{"compound": "N at the Σ9 (111)/(-1-15)[1-10] asymmetric tilt grain boundary in fcc Cu", "system": "interstitial occupancy, solute areal density of 3.01×10¹⁴ cm⁻²", "method": "LAK + Landauer transport", "remark": "the same calculation in r2SCAN missed its lab check on pure metals' clean boundaries; a lower structure may exist; may not be converged", "segregation-induced change in GB specific resistance [fΩ m²]": 0.245, "ASR (area-specific resistance) [fΩ m²]": 0.391, "1 − T̄ for electrons incident from the (111) grain (T̄ = mean transmission probability) [%]": 30.1, "1 − T̄ for electrons incident from the (-1-15) grain (T̄ = mean transmission probability) [%]": 30.8, "area-normalised Landauer conductance, G/A [×10¹⁵ S/m²]": 0.7795}
{"compound": "Ga on Al's site near the interface of Al2O3 on GaN(0001)", "system": "1.1 Å into the amorphous Al2O3 from interface 2, the N face, (000-1), of GaN against Al2O3, at a site bonded to 1 N + 4 O", "method": "TASK", "remark": "one site in one model; shallow levels aren't counted", "defect charge q stable over the whole GaN bandgap [e]": 0.00}
{"compound": "reaction of MoH2(O)Cl2 with H2 to form MoH3(O)Cl and HCl in the gas phase", "method": "transition-state theory with Eckart tunneling on r2SCAN-D4//ωB97X-D3(BJ) (ωB97X-V for some structures)", "remark": "the same calculation in ωB97M-V missed its lab check on rates", "log10 k_HPL at 100 °C (k in cm³/molecule/s)": -28.8, "log10 k_HPL at 200 °C (k in cm³/molecule/s)": -25.3, "log10 k_HPL at 300 °C (k in cm³/molecule/s)": -23.0, "log10 k_HPL at 400 °C (k in cm³/molecule/s)": -21.4}
{"compound": "N-terminated rock-salt TaN(111) / MnP-type NiSi(010) junction", "system": "stacking from bottom to top, 10:3 coincidence cell, strain ≤ 1.7%, close-packed rows rotated by 7° from one crystal to the next", "method": "r2SCAN meta-GGA", "remark": "this method missed its lab check; an idealized interface; a layer is distorted or partly rebuilt; counted to the lower form of the bare face", "work of adhesion (WoA) at the bottom TaN/top NiSi interface [J/m²]": 1.60}
{"compound": "the aqueous oxidation of the Si-Sb bond of SiH2(OH)-SbH2 (a cluster model of antimony-doped silicon) by ClO⁻", "system": "3 further explicit waters, etchant at 1 mol/L, one-step oxidation", "method": "ωB97M-V/SMD//B3LYP-D4", "remark": "this method missed its lab check", "complexation free energy at 25 °C (reactant complex minus separated reactants) [kJ mol⁻¹]": 21.0, "Gibbs energy of the transition state relative to the separated reactants (Si-O forms, Sb-O forms, Si-Sb breaks and O-Cl breaks, 25 °C) [kJ/mol]": 35.6, "ΔGPC relative to isolated reactants (T = 25 °C) [kJ mol⁻¹]": -386.5}
{"compound": "Al on Se's site in free-standing monolayer 1T-PtSe2", "method": "dielectric-dependent range-separated hybrid r2SCAN", "remark": "such values missed their lab check", "(+/0) CTL above the VBM [eV]": 0.62, "(+/0) CTL below the CBM [eV]": 1.85, "(+1/0) transition level referenced to vacuum [eV]": -5.82, "(0/-) CTL above the VBM [eV]": 1.29, "(0/-) CTL below the CBM [eV]": 1.18, "(0/-1) transition level referenced to vacuum [eV]": -5.15}
{"compound": "ZrSSe/HfSe2 heterobilayer (ZrSSe on top, ordered Se-Zr-S from the bottom) at the midpoint between the AbC AbC and AbC BcA stackings", "system": "site letters run upward, cations lowercase and anions uppercase, layers constrained to equal in-plane lattice constants", "method": "optB86b-vdW", "remark": "not checked against measurements; sensitive to the choice of valence shells", "E_rel (reference: AbC AbC stacking) [meV per unit cell]": 31.92, "interlayer gap Δz between the interfacial atomic planes [Å]": 3.184}
{"compound": "gas-phase ion-pair formation e⁻ + AlMe2(iPr-amd) → AlMe2⁺ + iPr-amd⁻ + e⁻", "system": "iPr-amd: N,N'-diisopropylacetamidinato", "method": "B2GP-PLYP-D3(BJ)//ωB97X-D3(BJ)", "remark": "not checked against measurements", "reaction threshold energy from thermochemistry at 0 K [eV]": 9.47}